Simulation summary

compound & case & theory & remark & result \\
\hline
Ru(0001) (clean surface) & reaction Hf(NMe2)4 → C8H23HfN4* + H* (by C-H scission; Hf(NMe2)4 = tetrakis(dimethylamido)hafnium) at a full inhibitor layer of methanesulfonic acid (bound by MeSO3H → CH3SO3* + ½ H2; 5.7 per nm²), in-plane cell area 1.57 nm², pressure of the gas 10 Pa & transition-state theory on rev-vdW-DF2//r2SCAN+rVV10 & not checked against measurements; a product has no bond to the surface, and might desorb; an inhibitor lifts off the surface, over an unknown barrier; includes a rearrangement of the surface; the inhibitors move aside, over an unknown barrier; with estimated vibrations & log10(k$_{rev}$/s⁻¹) at 250 °C -4.4 \\
bare TiN(100) surface & reaction WF6 → WF5* + F* at a full inhibitor layer of acetylacetone (enol) (bound by Hacac → C5H7O2* + ½ H2; 3.4 per nm²), in-plane cell area 1.78 nm², pressure of the gas 10 Pa & transition-state theory on rev-vdW-DF2//r2SCAN+rVV10 & not checked against measurements; a product has no bond to the surface, and might desorb; each molecule is taken to wait as the bound ion; its electronic state is in doubt; with estimated vibrations & log10(k$_{rev}$/s⁻¹) at 400 °C -1.0 \\
bare Cu(111) & reaction C2H3O2* + H2O → AcOH + OH* at a full inhibitor layer of acetic acid (bound by AcOH → C2H3O2* + ½ H2; 6.7 per nm²), 1.48 nm² cell, gas at 10 Pa & transition-state theory on rev-vdW-DF2//r2SCAN+rVV10 & r2SCAN+rVV10 missed its lab check on layers' densities and losses & log10(k$_{rev}$/s⁻¹) at 250 °C 8.6; Arrhenius activation energy for desorption of the gaseous product at 250 °C 0.79 eV; log10 k$_{des}$ (k$_{des}$ in s⁻¹) for the gaseous product at 250 °C 11.3; log10 of the reactive uptake coefficient at 250 °C -6.3 \\
Mo(110) with a (2×1) array of threefold-coordinated O adatoms at a coverage of 0.5 ML & reaction Hf(NMe2)4 → C8H23HfN4* + H* (by C-H scission, on the surface's metal atoms; Hf(NMe2)4 = tetrakis(dimethylamido)hafnium), in-plane cell area 1.12 nm², pressure of the gas 10 Pa & transition-state theory on optB88-vdW//r2SCAN+rVV10 & r2SCAN+rVV10 missed its lab check on sticking probabilities; a lower path may exist; crowded by its periodic images; other bonds change too; with estimated vibrations & log10(k$_{rev}$/s⁻¹) at 250 °C 8.0; log10 of the reactive uptake coefficient at 250 °C 0.0 \\
W(110) (clean surface) & reaction MoO2Cl2 → MoOCl2* + O* at a full inhibitor layer of pyridine (bound by pyridine → C5H4N* + ½ H2; 4.7 per nm²), in-plane cell area 1.48 nm², pressure of the gas 10 Pa & transition-state theory on r2SCAN+rVV10 & not checked against measurements; from a constrained structure, not a true saddle; the inhibitors move aside, over an unknown barrier; the rate leaves out the wait in a deeper state, so may be far too fast; the top may be a constrained point on the way into the layer; with estimated vibrations & log10(k$_{rev}$/s⁻¹) at 400 °C 2.3 \\
amorphous HfO2 with 6.7 OH per nm² & reaction O-H* + Hf(NMe2)4 → O-Hf(NMe2)3* + HNMe2 (Hf(NMe2)4 = tetrakis(dimethylamido)hafnium), 1.19 nm² cell, gas at 10 Pa & transition-state theory on r2SCAN+rVV10 & this method missed its lab check on sticking probabilities; a lower path may exist; one patch of a glass that a learned potential made; with estimated vibrations & log10(k$_{rev}$/s⁻¹) at 250 °C 2.5; log10 of the reactive uptake coefficient at 250 °C 0.0 \\
amorphous SiO$_2$ with 4.1 OH/nm² & reaction O-H* + AlCl3 → O-AlCl2* + HCl, in-plane cell area 1.45 nm², pressure of the gas 10 Pa & transition-state theory on rev-vdW-DF2//r2SCAN+rVV10 & this method missed its lab check on sticking probabilities; one patch of a glass that a learned potential made; the slab has a lower form & log10(k$_{rev}$/s⁻¹) at 250 °C 12.2; log10 of the reactive uptake coefficient at 250 °C 0.0 \\
amorphous Al$_2$O$_3$ with 7.2 OH/nm² & reaction O-H* + GeCl4 → O-GeCl3* + HCl, in-plane cell area 1.11 nm², pressure of the gas 10 Pa & transition-state theory on ωB97M-V//r2SCAN+rVV10 & r2SCAN+rVV10 missed its lab check on sticking probabilities; one patch of a glass that a learned potential made; the slab has a lower form & log10(k$_{rev}$/s⁻¹) at 250 °C 8.8; log10 of the reactive uptake coefficient at 250 °C -0.1 \\